Calculated properties

Within PBEsol + Landauer transport, S substituting for Ni at the Σ5 (210)[001] symmetric tilt grain boundary in CsCl-type NiAl (1.36 solute atoms per nm²) (remark: the same calculation in r2SCAN missed its lab check on pure metals' clean boundaries; may not be converged) is found to have a RA_doped − RA_clean of 0.222 fΩ m², an AR of 1.01 fΩ m², a 1 − T̄ (T̄ = mean electron transmission probability) of 50.7 % and a G/A (Landauer) of 0.5042 ×10¹⁵ S/m².

Within rev-vdW-DF2, the band of the antisymmetric N-C stretch of CH3 bonded to N (mixed with the rock of CH3 bonded to N; skeletal bend at HfH bonded to five C, N and O; one mode per cell) at the reacting site after the step O-Hf(C5H5)(NMe2)2* → O-HfH(C5H5)(NMe2)* + MeN=CH2 (earlier: HfCp(NMe2)3 binds at O-H and loses NMe2 as HNMe2) on α-cristobalite SiO2(101) surface with 4.9 single silanol groups per nm² (lateral cell size 1.6 nm²) (remark: not checked against measurements; the product may have lower forms) is found to have an infrared intensity I⊥ (per cell, field perpendicular to the surface plane) of 22 km/mol.

Within harmonic transition-state theory on RPBE//rev-vdW-DF2, conversion of surface-bound cyclo[CH(O)CH2CH2CHCHCH2CH2CH] to cyclo[CCH2CH2CHCH(O)CH2CH2CH] by O adatoms, with OH* as co-product, on Ir(211) (remark: a lower path, on which other bonds change too, may exist) is found to have a log₁₀(k1/s⁻¹), forward step, per site with θ = 1 for each adsorbed reactant, T = 200 °C of -2.4, a log₁₀(k1/s⁻¹), forward step, per site with θ = 1 for each adsorbed reactant, T = 300 °C of 0.5, a log₁₀(k1/s⁻¹), forward step, per site with θ = 1 for each adsorbed reactant, T = 400 °C of 2.6 and a log10 of the reverse rate constant in s⁻¹ at 300 °C, per site at unit coverages of -2.8.

Al/Nb co-substituted Pca2₁ HfO2 (Al on 6.25% of cation sites, Nb on 6.25% of cation sites) ((001) growth plane, 0% biaxial strain, disorder represented by a single quasi-random Hf28Al2Nb2O64 supercell) was studied in LDA (remark: not checked against measurements), where its a-axis lattice constant equals 5.179 Å, its b-axis length equals 4.941 Å and its c-axis lattice parameter equals 4.976 Å.

Within PBE0-D3(BJ)//ωB97X-D3(BJ), electron-impact dissociative attachment of ScHCl2 gas forming ScHCl and Cl⁻ (remark: not checked against measurements) is found to have a thermochemical threshold at 0 K of 1.64 eV.

Within LAK on r²SCAN geometries, InAs (F-43m) with Ge on 6.25% of the In sites (1.1×10²¹ cm⁻³) (periodic array of neutral dopants, at the undoped r2SCAN+rVV10 lattice, no spin-orbit coupling) (remark: the same calculation in HSE06 missed its lab check; the sampled k-points may miss some valleys) is found to have an optical band gap widening (undoped host, same electron concentration, jellium background) of 1.411 eV, a Drude effective mass of the pure host with as many conduction electrons on a homogeneous positive background of 0.270 m_e and an unscreened plasma energy ħω_p of the undoped host at the same electron density in jellium of 2.38 eV.

the gas-phase dissociative electron attachment e⁻ + AlH2(vinyl) → AlH(vinyl) + H⁻ was studied in B2GP-PLYP-D3(BJ)//ωB97X-D3(BJ) (remark: not checked against measurements), where its thermochemical threshold at 0 K equals 3.04 eV.

Within RPBE//r²SCAN+rVV10, the reaction H2(g) + Cl* → H* + HCl(g) (exchange with a surface group; the two bonds swap partners) at a surface Si atom on otherwise H-covered 4H-SiC(11-20) (a neighbouring C bears H, 1.07 nm² cell) (remark: not checked against measurements) is found to have a binding energy before reaction (negative if bound) of 0.03 eV, an overall reaction energy, from separated reactants to separated products of 0.64 eV, a reaction energy from separated reactants to adsorbed products, before desorption of 0.67 eV and a desorption energy of the gaseous product of -0.03 eV.

A Ga atom (bonded to 5 O; 3.69 Å from the defect) at an O vacancy holding one H (charge +1; as H on metal; the missing O was bonded to 1 In and 3 Ga; nearest metals Ga at 2.0 Å, In at 2.3 Å, Ga at 2.4 Å, Ga at 2.9 Å and In at 3.6 Å) in amorphous In-Ga oxide (In:Ga = 1:5) was studied in r2SCAN (remark: not checked against measurements; a learned potential made the glass; without the cell's charged background, about 0.2 eV higher per unit of positive charge; with the core hole its sign may differ), where its Ga 1s BE shift (initial state only) vs. mean Ga BE of the defect-free film equals 0.32 eV and its initial-state Ga 1s core-level binding energy shift relative to the same atom in the defect-free structure equals 0.11 eV.

A Zn atom (bonded to 4 O; to 3 O without the defect; 3.53 Å from the defect) at an O vacancy holding one H (charge +1; as H on metal; the missing O was bonded to 1 Ga and 3 Zn; nearest metals Zn at 1.7 Å, Zn at 1.9 Å, Zn at 2.2 Å, Ga at 2.9 Å and Zn at 2.9 Å) in amorphous oxide with a metal composition of In:Ga:Zn = 1:3:6 was studied in r2SCAN (remark: such values missed their lab check; a learned potential made the glass), where its C_Q (e²qQ/h) of ⁶⁷Zn equals 36.4 MHz and its quadrupolar asymmetry parameter ηQ equals 0.20.

Within HSE06, Y3WB7 (Cmcm) (r2SCAN structure, axes a < c < b) is found to have a specific Sharvin conductance, (001) plane of 0.0845 ×10¹⁵ S/m², a specific Sharvin conductance, (100) plane of 0.113 ×10¹⁵ S/m², a specific Sharvin conductance, (010) plane of 0.0843 ×10¹⁵ S/m², a specific Sharvin conductance, (110) plane of 0.113 ×10¹⁵ S/m², a specific Sharvin conductance, (101) plane of 0.112 ×10¹⁵ S/m² and a specific Sharvin conductance, (011) plane of 0.0865 ×10¹⁵ S/m².

Sb on In's site in zinc-blende InP (F-43m) (charge 0, atom: Sb with 4 P at 2.65 to 2.70 Å, part of the defect) was studied in HSE06 ΔSCF on r²SCAN geometries (remark: such values missed their lab check, which had only other elements; one k-point can split like atoms by about 0.3 eV), where its Sb 3d XPS chemical shift vs. Sb on the In site (q = +2) equals -1.76 eV.

The band of the antisymmetric Si-C stretch of CH3 bonded to Si (mixed with the rock of CH3 bonded to Si; 2 modes per cell) at the reacting site after the step O-H* + SiMe3Cl → O-SiMe3* + HCl on OH-terminated α-Al2O3(0001) with 15.3 bridging OH nm⁻² (lateral cell size 1.4 nm²) was studied in PBEsol (remark: not checked against measurements; the product may have lower forms), where its infrared intensity I⊥ (per cell, field perpendicular to the surface plane) equals 1.3 km/mol.

Within HSE06 on r²SCAN geometries, an O atom (bonded to 2 In and 2 Ga at 1.89 to 2.21 Å) in amorphous In-Ga oxide (In:Ga = 1:1) (defect-free, quenched sample 3) (remark: such values missed their lab check; a learned potential made the glass; the sign means little, as η is near 1) is found to have a ¹⁷O C_Q of 0.92 MHz.

the cyclo[C(CH2CH3)CH2CH2CHCHCH] surface species on ruthenium (10-15) was studied in rev-vdW-DF2 (remark: this method missed its lab check on binding energies), where its harmonic ΔG_ads at 200 °C, 10 Pa equals -1.79 eV, its harmonic ΔG_ads at 300 °C, 10 Pa equals -1.49 eV and its harmonic ΔG_ads at 400 °C, 10 Pa equals -1.20 eV.

Within r2SCAN, wurtzite Al0.67Sc0.33N co-doped with Mg (8.33% of cation sites) and Si (8.33% of cation sites) (zero stress, one Al24Sc16Si4Mg4N48 special quasirandom structure (SQS)) is found to have an open-circuit longitudinal sound velocity along the c axis of 8.62 km s⁻¹.